1. Cr8Ru (I4/mmm, no. 139): HSE06 hybrid DFT density of states within about 0.2 eV of the Fermi level 0.619 states/eV per atom
2. PdV2Te6 (C2/m, no. 12), 2D sheet, 1 layer thick: HSE06+D3(BJ) work function 5.32 eV
3. Ga3Al4P3Sb4 (Cm, no. 8): GGA-PBEsol lattice constant a 17.96 Å, lattice constant b 4.136 Å, lattice constant c 10.12 Å
4. MoSn5 (I4/mcm, no. 140): optB88-vdW density of states within about 0.4 eV of the Fermi level 0.299 states/eV per atom
5. ZrScPd16 (C2/m, no. 12): HSE12s density of states within about 0.4 eV of the Fermi level 0.625 states/eV per atom
6. MnNiP(001) surface (P4/nmm, no. 129), thickness t = 11.6 Å: DFT-LDA work function 3.40 eV
7. La3BiSe2 (P-3m1, no. 164): OFR2 density of states within about 0.4 eV of the Fermi level 0.533 states/eV per atom
8. wurtzite InN (P63mc, no. 186), Li at the In position, substitution level 1/18: HISS net spin moment of the cell 2 μB, largest spin moment on one atom 0.518 μB
9. Pt2Ni3CuAl6 (Cm, no. 8), Au at the Pt position (next to 8 Al, 1 Cu, 4 Ni and 1 Pt), substitution level 1/6: r2SCAN meta-GGA lattice constant a 12.55 Å, lattice constant b 4.174 Å, lattice constant c 7.269 Å, mean distance from the doped site to its 14 nearest neighbours 2.774 Å, change in volume per atom 0.649 %
10. PbSe2(110) surface (Pa-3, no. 205), thickness t = 10.1 Å: GGA-PBEsol ionization energy 4.38 eV
11. NaInGe (F-43m, no. 216), neutral Ge vacancy, supercell size: 24 atoms, reference: pure elements: HSE06 hybrid DFT (remark: doubtful: it includes the strain energy of another functional's geometry) defect formation energy 0.72 eV
12. BaNi3(11-20) surface (R-3m, no. 166), thickness t = 4.1 Å: r²SCAN+rVV10 surface energy 1.42 J/m2
13. ScCrO4(110) surface (I41/amd, no. 141), thickness t = 9.5 Å: r2SCAN meta-GGA mean distance to the nearest neighbour 1.748 Å, distance between the film's outermost nuclei 9.215 Å, shortest distance between two atoms 1.646 Å
14. Ta4AlC3 (P63/mmc), Mg substituting for Ta (6-fold site), 4.17% Mg: r²SCAN+SOC density of states within about 0.4 eV of the Fermi level 0.241 states/eV per atom
15. Mn3Fe2Co2(10-11) surface (R-3m, no. 166), thickness t = 10.5 Å: MACE-MPA-0 (machine-learned potential) surface energy 2.75 J/m2
16. Ca2AgIn, slab cut parallel to the (100) plane, thickness ≈ 10 Å, indexed as {110} in the underlying cubic cell, Sr substituted for the outermost Ca: GGA-PBEsol mean distance to the nearest neighbour 3.126 Å, height between the outermost atoms 8.780 Å, distance from a replaced site to the nearest atom of the rest of the film 3.284 Å
17. MgAl2O4 spinel, Pt at the Mg position, substitution level 1/8: GGA-PBEsol net spin moment of the cell 2 μB, largest spin moment on one atom 1.053 μB
18. Ta2MnCuPt12 (I4/mmm): GGA-PBEsol energy of formation -0.52 eV/atom
19. ZrMnZnCu3 (R3m, no. 160): PET-OMat-S (machine-learned potential) energy of formation -0.09 eV/atom
20. CrMn2Co (Fm-3m), Ni substituting for Co, 1 in 8: MACE-MPA-0 (machine-learned potential) substitution energy -0.05 eV
21. ordered Cd0.25Hg0.25Zn0.5Se (Pm, no. 6): r2SCAN meta-GGA lattice constant a 6.908 Å, lattice constant b 4.159 Å, lattice constant c 7.193 Å
22. Sc4In2AlN7 (C2/m, no. 12), neutral N vacancy (next to 2 Al, 2 In and 2 Sc), periodic cell with 42 atoms: SG4 calculated widest gap near the Fermi level 0.521 eV, calculated gap between filled and empty levels 0.000 eV
23. RbSrSb (P4/nmm), (100) surface, 11.2 Å film: TASK electron affinity 0.38 eV
24. Cd3ZnS3Se (Amm2), In substituting for Cd (next to 2 S and 2 Se), 1 in 12: r²SCAN+D4 calculated widest gap near the Fermi level 1.243 eV, calculated gap between filled and empty levels 0.000 eV